Simulation summary

yttrium chromium manganese oxide Y2CrMnO6 (P2_1/c, No. 14), (0 1 0)-oriented surface, 5.6 Å thick layer; r2SCAN meta-GGA (remark: not the ground state); electron affinity χ: 3.50 eV
Sc-Pt-Ag compound ScPtAg (P4/nmm, No. 129), (1 0 0)-oriented surface, 8.7 Å thick layer; DFT-LDA (remark: doubtful); density of electronic states g(E) within roughly 0.2 eV on either side of the Fermi level: 0.535 states/eV per atom
SnSr₂O₄ (P4₂/ncm), Re dopant on a Sn site, 1 in 4; TASK; total spin magnetic moment of the cell: 3 Bohr magnetons; largest atomic spin magnetic moment: 2.627 Bohr magnetons
Y2Ni4CuP3 (P-4m2), neutral P vacancy (5-fold site), 40-atom cell, from the pure elements; PET-OMat-S (machine-learned potential); E_f: 2.48 eV
Y-Ag-Al compound Y4AgAl3 (P4/mmm, No. 123), (1 1 0)-oriented surface, 5.0 Å thick layer; r2SCAN meta-GGA; calculated band gap: 0.00 eV
Ba-Sc-Au compound BaScAu (P4/nmm, No. 129); r2SCAN+D3(BJ)-ATM; calculated band gap: 0.00 eV
V-Cr compound V8Cr (I4/mmm, No. 139), (1 0 0)-oriented surface, 13.3 Å thick layer; HSE03 (remark: doubtful: it includes the strain energy of another functional's geometry); surface energy per unit area: 2.49 J/m^2
AlInSi2S6 (P312, No. 149); HSE06+D3; B0: 31 GPa
(0 1 0) YAsS surface (Pnma, No. 62), 5.7 Å thick layer; r2SCAN meta-GGA; calculated band gap: 0.00 eV
Co2Pd (P-62m), (10-10) surface, 7.8 Å film; r2SCAN meta-GGA; net magnetization: 1.41 μB/atom
barium strontium rhenium oxide Ba2SrReO6 (C2/m, No. 12); r2SCAN meta-GGA; minimum interatomic distance: 1.913 Å
Au-In compound AuIn3 (Pmmn, No. 59), (1 0 0)-oriented surface, 10.4 Å thick layer; HSE06 hybrid DFT; calculated band gap: 0.00 eV